Computed values

Calculations on NbIr [Pmma] with r²SCAN yield a ΔEf of -0.6 eV/atom.